{"formula": "Al4Sb3As", "sg": "No. 215", "case": "point defect O_{Sb}, chemically ordered alloy, elemental reservoirs (Δμi = 0 for all species)", "xc": "HSE06", "remark": "not checked against measurements", "formation energy (EF = Eg/2) [eV]": -1.59, "preferred defect charge q with the electron chemical potential at mid-gap [e]": -1, "formation energy in the +1 charge state with the Fermi level at the valence band maximum [eV]": -2.08, "formation energy in the -1 charge state with the Fermi level at the valence band maximum [eV]": -0.88}
{"formula": "luzonite-type AlGa3As4", "case": "point defect Cu_{i}, chemically ordered alloy, elemental reservoirs (Δμi = 0 for all species)", "xc": "r²SCAN with HSE06 band edges", "remark": "a lower state may be missing; not checked against measurements", "formation energy (EF = Eg/2) [eV]": 1.62, "preferred defect charge q with the electron chemical potential at mid-gap [e]": 1}
{"formula": "Al3InP4", "sg": "No. 215", "case": "point defect Ti_{In}, chemically ordered alloy, elemental reservoirs (Δμi = 0 for all species)", "xc": "HSE06", "remark": "a hybrid suits this metal reservoir poorly; not checked against measurements", "formation energy (EF = Eg/2) [eV]": -0.23, "preferred defect charge q with the electron chemical potential at mid-gap [e]": 0.00, "formation energy in the +1 charge state with the Fermi level at the valence band maximum [eV]": -1.11, "formation energy in the 0 charge state with the Fermi level at the valence band maximum [eV]": -0.23, "formation energy in the -1 charge state with the Fermi level at the valence band maximum [eV]": 1.73}
{"formula": "Zn4SeS3", "sg": "P-43m", "case": "interstitial Pt, an ordered alloy, with the pure elements as reservoirs", "xc": "r²SCAN with HSE06 band edges", "remark": "a lower state may be missing; not checked against measurements", "formation energy (EF = Eg/2) [eV]": 2.30, "preferred defect charge q with the electron chemical potential at mid-gap [e]": 0.00}
{"formula": "InAlP2", "sg": "P-4m2", "case": "Mn on In's site, with the pure elements as reservoirs", "xc": "HSE06", "remark": "a hybrid suits this metal reservoir poorly; not checked against measurements", "formation energy (EF = Eg/2) [eV]": -0.48, "preferred defect charge q with the electron chemical potential at mid-gap [e]": -1, "formation energy in the 0 charge state with the Fermi level at the valence band maximum [eV]": 0.22, "formation energy in the -1 charge state with the Fermi level at the valence band maximum [eV]": 0.66}